Calculated properties

ordered Hf0.5Zr0.5O2 (space group Pc, no. 7), chromium-on-hafnium substitution (Cr_Hf), polar orthorhombic phase, Hf and Zr in alternate (001) planes, charge -1, spin 3/2, about C1 symmetry, nucleus: Cr with 6 O at 1.94 to 2.21 Å, part of the defect and with the most spin by PBEsol on HSE06 geometries (remark: transition-metal guests' couplings missed their lab check; the orbital term is left out, and may be large) → ⁵³Cr isotropic HFCC a_iso 28.1 MHz, anisotropic hyperfine constant b of ⁵³Cr (A∥ = a + 2b) 1.69 MHz
the reaction Ta(N(CH3)2)5(NH3)* → Ta(N(CH3)2)4(NH3)* + N(CH3)2* on N-terminated ε-TaN(10-11) by RPBE//rev-vdW-DF2 (remark: the top lies below the separated reactants or products) → activation barrier relative to the adsorbed reactant -0.08 eV
Si, selenium–hydrogen complex (Se_Si–H_i), charge 0, spin 1/2, about C3v symmetry, nucleus: Se with 3 Si at 2.45 Å, part of the defect, 2.45 Å from the atom with the most spin by PBEsol on HSE06 geometries (remark: the cell is far too small for this state; the isotropic part lacks core polarization; in a test radical the isotropic part was over 25% off the all-electron value) → A_iso(⁷⁷Se) 639 MHz, ⁷⁷Se anisotropic HFCC A_dip (A∥ = A_iso + 2A_dip) 11.7 MHz
4H-SiC (space group P63mc), C on Si's site next to F on C's site, 4H polytype, charge 0, spin 1/2, on the hexagonal site of Si and the quasi-cubic site of C, about Cs symmetry, nucleus: Si with 4 C at 1.87 to 2.00 Å, 3.22 Å from the atom with the most spin by HSE06 (remark: the isotropic part lacks core polarization) → ²⁹Si A-tensor principal component of least magnitude -65.8 MHz, ²⁹Si principal hyperfine coupling constant (intermediate in magnitude) -66.2 MHz, ²⁹Si principal hyperfine coupling constant of largest magnitude -88.2 MHz
monoclinic HfO2 (space group P2_1/c, no. 14), vanadium-on-hafnium substitution, charge 0, spin 1/2, about C1 symmetry, nucleus: O with 1 V at 1.95 Å and 2 Hf at 2.05 to 2.06 Å, 1.95 Å from the atom with the most spin by r2SCAN on HSE06 geometries (remark: in a test radical the isotropic part was over 25% off the all-electron value) → ¹⁷O isotropic hyperfine coupling constant 1.27 MHz, A_dip(¹⁷O) (A∥ = A_iso + 2A_dip) -3.19 MHz
the aqueous cleavage of the Al-N bond of AlF2(H2O)-NHAl(OH)2(H2O) (a cluster model of AlN) by H2O2 (keeping its O-O bond), 3 further explicit waters, etchant at 1 mol/L, a path on which the metal first binds the new group by ωB97M-V/C-PCM//B3LYP-D4 (remark: this method missed its lab check; the change with temperature is unreliable; the metal has fewer neighbors than in many solids, so may react far more easily than its film; the metal may hold too few waters; ωB97M-V's barriers on metals are below measured ones; forms with a further bridge, which can be much lower, were left out) → decadic logarithm of the Eyring–Polanyi rate per bond in s⁻¹ at 80 °C with etchant at 1 mol dm⁻³ 3.7
hydroxylated w-ZnO(0001) with a bridging OH coverage of 5.6 nm⁻², surface Zn atom (bonded to 4 O; 1.2 Å below the adsorbate-free surface's top heavy atom; one of 3 alike) beside reacted B2H6 (rearranged), at a coverage of 0.92/nm² by PBEsol ΔSCF on r2SCAN+rVV10 geometries (remark: its lab check passed, but had no case like this; the slab has an unscreened polarization field; the slab's own field lowers the top's lines by roughly 0.2 eV against the substrate's; other products may be lower) → ΔE_B(Zn 2p3/2) relative to the substrate line 0.39 eV
silicon-rich hydrogenated amorphous silicon nitride (SiN:H) with 13% H (modelled as Si52N56H16), reaction Si-H + NH3 → Si-NH2 + H2 of one molecule with one Si-H bond, at one 1.48 Å bond picked as typical, with the attacked Si bonded to H at 1.48, N at 1.75, N at 1.77 and Si at 2.41 Å, and the leaving H to 1 Si by r2SCAN on r2SCAN+rVV10 geometries (remark: the same calculation in r2SCAN+rVV10 missed its lab check on reaction energies; the glass is a bond-switching model; other bonds change too) → reaction energy (relative to the gas-phase molecule and pristine glass, by-product in the gas phase, negative if exothermic) -0.20 eV
wurtzite BeO (space group P63mc), F on O's site next to a vacancy of Be, in its lowest form at each charge by r²SCAN (remark: the spin is unsure; not checked against measurements) → lowest diagonal component of the elastic dipole tensor in its principal axes, for charge state +1 and a Fermi level at the valence band edge (positive if it swells the crystal) -0.3 eV, intermediate principal value of the elastic dipole tensor (positive = expansive) for charge state +1, Fermi level at the VBM 3.5 eV, highest principal component of the elastic dipole tensor, P_max (charge state +1, Fermi level at the valence band maximum, positive for expansion of the host) 7.2 eV
surface reaction Ir(hfac)(CO)2* -> Ir(hfac)(CO)* + CO* over the (111) facet of Ir precovered with 11.2 Al per nm², 1.61 nm² cell, hfac: hexafluoroacetylacetonate by harmonic transition-state theory on r2SCAN+rVV10//rev-vdW-DF2 (remark: the same calculation in rev-vdW-DF2 missed its lab check on clean surfaces' barriers; the surface itself rearranges; the search may have missed a lower arrangement of the layer; may be too fast, as any rise to the separated fragments isn't counted) → log10 of the reaction probability per incident gas molecule at 300 °C 0.0
amorphous SiO2 between TaN(001) electrodes with 4.0 more O per nm², O atom (bonded to 1 Si at 1.60 Å and 1 Ta at 1.88 Å with an angle of 176°; 3.1 Å from the defect's centre; 1.8 Å into the amorphous SiO2 from the electrode's outer plane) at O on N's site (in the electrode's outer plane) in a stack by LAK ΔSCF on r2SCAN geometries (remark: atoms' shifts narrowly missed their lab check; one small model of the interface; the shift's zero is unsure by a few tenths of an eV) → E_B(O 1s) − ⟨E_B⟩(O 1s in defect-free amorphous SiO2, 3–5.5 Å from the metal) -1.57 eV
2H-MoSe2 (space group P6_3/mmc, no. 194), iron-on-molybdenum substitution (Fe_Mo) by r2SCAN+rVV10 → d_NN(Fe–Se) at q = +1 2.40 Å, off-center distance of the Fe dopant, charge state +1 0.13 Å, d_NN(Fe–Se) at q = -1 2.39 Å, off-center distance of the Fe dopant, charge state -1 0.14 Å
BiSbTe3 (space group P2/m, no. 10), rhenium-on-antimony substitution (Re_Sb), alloy with ordered site occupancies by DD-RSH-CAM → d_NN(Re–Te) at q = +1 2.76 Å, off-center distance of the Re dopant, charge state +1 0.22 Å, d_NN(Re–Te) at q = 0 2.72 Å, off-center distance of the Re dopant, charge state 0 0.20 Å
amorphous 1:4:1 indium-gallium-zinc oxide, O atom (neighbours Zn at 1.95 Å (which has 5 O), Ga at 1.98 Å (5 O), Ga at 1.99 Å (5 O), Ga at 2.02 Å (5 O)), defect-free, melt-quenched sample 6, broadened by 1 eV, energy scale aligned to the experimental peak of ZnO by LAK with a full core hole on r2SCAN geometries (remark: such values missed their lab check; a learned potential made the glass) → onset energy of the oxygen K-edge NEXAFS spectrum at the 0.25 Mb level 532.82 eV, center of gravity of the O K-edge absorption from 528 to 548 eV 539.08 eV, 1st peak energy in O K-XANES (of 2 peaks) 535.1 eV, O K-edge NEXAFS peak energy (2nd peak out of 2) 538.6 eV
Al vacancy at the 180° domain wall on (21-30) in wurtzite AlN, kinked IDB*, kink spacing 2½ cells, migrating by kink motion, charge state -3, one defect per 123 Å² of wall by r2SCAN on r2SCAN+rVV10 geometries (remark: not checked against measurements) → intrinsic domain-wall motion barrier (no defect) for the same wall area 1.519 eV
gas-phase ion-pair formation e⁻ + MgCp2(OH2) → MgCp(OH2)⁺ + Cp⁻ + e⁻ by B2GP-PLYP-D3(BJ)//ωB97X-D3(BJ) (remark: not checked against measurements) → thermochemical threshold at 0 K 6.53 eV
bare zinc-blende ZnS(110), surface Zn atom (bonded to 3 S, and to N of the adsorbate; 0.2 Å below the adsorbate-free surface's top heavy atom) beside intact adsorbed pyridine, coverage 0.82 per nm² by PBEsol ΔSCF on r2SCAN+rVV10 geometries (remark: its lab check passed, but had no case like this) → ΔE_B(Zn 2p3/2) relative to the substrate line -0.24 eV
amorphous gallium zinc oxide with an atomic Ga:Zn ratio of 1:2, Zn atom (bonded to 4 O; to 5 O without the defect; 2.42 Å from the defect) at an O vacancy (charge +2; the missing O was bonded to 1 Ga and 3 Zn; nearest metals Ga at 2.1 Å, Zn at 2.3 Å, Zn at 2.4 Å, Zn at 2.5 Å and Zn at 3.2 Å) by LAK on r2SCAN geometries (remark: such values missed their lab check; a learned potential made the glass; the sign means little, as η is near 1) → ⁶⁷Zn NMR quadrupolar coupling parameter C_Q 23.9 MHz
V_O close to the interface of SiO2 with unstrained Si0.25Ge0.75(001), z = 3.1 Å into a-SiO2 (z = 0 at interface 1), bonding neighbors: 2 Si by HISS (remark: one site in one model; one charge is only metastable; not converged with the cell's size; the same calculation in HSE06 missed its lab check) → +2/+1 trap level above the Si0.25Ge0.75 valence band edge -0.60 eV, +2/0 trap level above the Si0.25Ge0.75 valence band edge -1.57 eV, +1/0 trap level above the Si0.25Ge0.75 valence band edge -2.54 eV
Ge(111) surface with each topmost Ge atom bonded to one H atom, etch step (*Ge)SiBr3 → *GeBr + SiBr2(g) (SiBr2 leaving), 1.25 nm² surface cell by transition-state theory on rev-vdW-DF2//r2SCAN+rVV10 (remark: r2SCAN+rVV10 missed its lab check on barriers; the products lie above the transition state; the saddle may be that of another motion) → log₁₀[k(25 °C)/s⁻¹] for the barrier-crossing step -10.9, log₁₀[k(250 °C)/s⁻¹] for the barrier-crossing step -0.4, log₁₀[k(600 °C)/s⁻¹] for the barrier-crossing step 5.2
the gas-phase protolysis VOCl3 + (CH3)2NNH2 → VO(CH3N(CH3)NH)Cl2 + HCl by transition-state theory with Eckart tunneling on CCSD(T)//ωB97X-D3(BJ) (remark: the same calculation in ωB97M-V missed its lab check on rates; overstated, as the saddle lies below the reactants; its basis overbinds saddles with such heavy atoms, so the barrier is probably too low) → log10 of the high-pressure-limit rate constant (cm³ molecule⁻¹ s⁻¹) at 100 °C -13.7, log10 of the high-pressure-limit rate constant (cm³ molecule⁻¹ s⁻¹) at 200 °C -14.1, log10 of the high-pressure-limit rate constant (cm³ molecule⁻¹ s⁻¹) at 300 °C -14.4, log10 of the high-pressure-limit rate constant (cm³ molecule⁻¹ s⁻¹) at 400 °C -14.5
the aqueous reaction H3PO4 + Sn(OH)(OSnOH) → P(O)(OH)2(OSnOH) + Sn(OH)2, undissociated molecules at 1 mol/L in pure water, no explicit solvent by LC-ωPBE-D3(BJ)/SMD//B3LYP-D4 (remark: checked against only a few measurements) → Gibbs free energy of reaction at 25 °C -48.9 kJ mol⁻¹
x = 1.75 composition of a-SiOₓ modeled by Si40O70, reaction Si-O + HBr → Si-Br + H-O of one molecule with one Si-O bond, one bond chosen as representative, 1.62 Å long, coordination 4 O at the attacked Si and 2 Si at the leaving O, angle at that O 127° by PBE0-D3(BJ) on r2SCAN+rVV10 geometries (remark: the same calculation in r2SCAN+rVV10 missed its lab check on reaction energies; the glass is a bond-switching model; the attacked bond doesn't fully break) → energy of the product minus that of the free molecule plus the empty glass 1.33 eV
ZnS (wurtzite), Cd content 50% of cation sites, cell and ions relaxed to zero stress, single Zn24Cd24S48 SQS cell by r2SCAN+rVV10 (remark: not checked against measurements) → lattice constant a 3.963 Å, lattice parameter c 6.476 Å
amorphous gallium zinc oxide with an atomic Ga:Zn ratio of 1:5, O atom (bonded to 4 Zn; 3.10 Å from the defect) at interstitial H (charge -1; as a hydroxyl; nearest metals Zn at 2.2 Å, Zn at 2.3 Å, Zn at 2.3 Å, Zn at 2.4 Å and Zn at 2.5 Å) by LAK on r2SCAN geometries (remark: such values missed their lab check; a learned potential made the glass; it may ionize in a larger cell; metals trap two of the electrons, and in HSE06 such forms are almost never as stable as charge +1) → nuclear quadrupole coupling constant C_Q of ¹⁷O -1.38 MHz
diffusion of the pair of substitutional Ni and a vacancy on Ti sites along the (131) twin boundary in C54 TiSi2, conventional cell with a the shortest and c the longest edge by r²SCAN (remark: not checked against measurements; a path might leave an antisite behind; a lower path may exist) → diffusion barrier along [10-1] 3.60 eV, E_a for in-plane migration perpendicular to [10-1] 4.13 eV, minimum migration barrier over directions, relative to the bulk value -0.42 eV, migration barrier in the easiest direction minus the bulk's, plus the segregation energy -1.94 eV
monoclinic ZrO2, hydrogen-on-oxygen substitution (H_O), 1×10²⁰ defects per cm³ of charge -1 on 3-coordinated O sites, excluding scattering by free carriers, axes a, b, c in order of increasing length by HSE06 (partly with r2SCAN force constants) + T-matrix and Boltzmann transport (remark: the same calculation in r2SCAN missed its lab check on dopants that give free carriers; the defect's scattering is probably a little low; the change in the bonds probably reaches beyond the atoms calculated; the host's anharmonic force constants fit less well than usual) → lattice thermal conductivity along the a axis at 300 K 9.35 W/(m K), lattice contribution to the thermal conductivity along [010] at 300 K 9.81 W/(m K), phonon thermal conductivity normal to the (001) plane at 300 K 8.19 W/(m K)
InAs (space group F-43m, no. 216), (111)[11-2] shear at a constant hydrostatic pressure of 4 GPa, other stress components relaxed, stress and strain relative to the hydrostatic state by r²SCAN (remark: on a k-mesh that may miss the band edges) → calculated band gap at 17.5% shear strain 0.20 eV, calculated band gap at 21% shear strain 0.20 eV, calculated band gap at 24.5% shear strain 0.20 eV, calculated band gap at 28% shear strain 0.02 eV, calculated band gap at 31.5% shear strain 0.00 eV, calculated band gap at 35% shear strain 0.00 eV
aqueous In–As oxidation reaction between H2O2 and the In(OH)2(H2O)–AsH2 molecular cluster model of InAs, multistep oxidation in 1 M etchant with 6 extra explicit solvent waters by r2SCAN-D4/SMD//B3LYP-D4 (remark: this method missed its lab check; includes the metal's uptake of water; the metal may hold too few waters) → free energy of the pre-reaction complex with respect to the isolated reactants at 25 °C -39.2 kJ mol⁻¹, first transition-state Gibbs energy referenced to infinitely separated reactants (indium–oxygen bond formation and 2 hydrogen transfers, 25 °C) -7.6 kJ mol⁻¹, Gibbs free energy change from the separated reactants to the bond-intact intermediate bearing a new non-water ligand on the metal center at 25 °C -28.1 kJ mol⁻¹, free energy of the second transition state (formation of the As-O bond, cleavage of the In-As and O-O bonds and hydrogen transfer) with respect to the isolated reactants at 25 °C 33.3 kJ mol⁻¹, ΔG(separated reactants → product complex) at 25 °C -289.8 kJ mol⁻¹
freestanding (001)-oriented ZrO2 thin film 6 cation layers thick, cut from the ferroelectric orthorhombic Pca2_1 phase, c-axis polar slab, 1×2 periodicity, 2 × (OH⁻ on the positive, H⁺ on the negative face), 1 La_Zr plus 1 H_i per 53 Å² cell, dopants in the top cation layer of the P− surface by LDA on r2SCAN+rVV10 geometries (remark: not checked against measurements; sensitive to the arrangement of H) → change in vacuum-level offset upon doping (positive-polarization face minus negative-polarization face) 0.37 eV
GaN, aluminum–calcium complex (Al_Ga–Ca_Ga), charge +1, spin 1, about C1 symmetry, nucleus: Ga with 4 N at 1.92 to 1.96 Å, 4.05 Å from the atom with the most spin by DD-PBE0 on HSE06 geometries → e²qQ/h for ⁶⁹Ga 19.6 MHz, atomic spin population (Voronoi partitioning) -0.007 electrons
Mg in hcp Ru at the symmetric tilt grain boundary with boundary plane (20-21) and rotation axis [1-210], substituted for the most compressed Ru atom, one solute atom per 0.72 nm² of grain boundary by r²SCAN (remark: this method missed its lab check) → energy of the segregated solute minus that of the solute on a substitutional site in bulk Ru -0.20 eV